Calculations on K3CoBr5 in I4/mcm with r2SCAN+U+rVV10 yield a nearest-neighbour bond length d(Co–Br) of 2.40 Å and a nearest-neighbour bond length d(K–Br) of 3.22 Å. With r2SCAN, we obtain for NaTlCaO3 in P21/m, #11 an effective mass of electrons at an angle of 5° to the normal of the (100) plane of 0.30 m0, a b-axis electron effective mass of 0.33 m0 and an electron effective mass at 5° from the c axis of 0.40 m0. Calculations on CaFeTi(PO4)3 in R3c, #161 with r2SCAN+U yield a principal component of the electric field gradient at the calcium site of -5.21 ×10²¹ V/m², an EFG asymmetry parameter η at the Ca site of 0.00, a Ca NQCC (absolute value) of 5.14 MHz, a Ca NQR frequency ν_NQR (highest line) of 1.10 MHz, a principal component of the electric field gradient at the iron site of 1.28 ×10²¹ V/m² and an EFG asymmetry parameter η at the Fe site of 0.00. With r2SCAN, we obtain for PdPt9In2 in P4/mmm, #123 a principal component of the electric field gradient at the palladium site of -2.61 ×10²¹ V/m², an EFG asymmetry parameter η at the Pd site of 0.00, a Pd NQCC (absolute value) of 41.7 MHz, a Pd NQR frequency ν_NQR (highest line) of 12.5 MHz, a principal component of the electric field gradient at the indium site of -0.78 ×10²¹ V/m² and an EFG asymmetry parameter η at the In site of 0.00.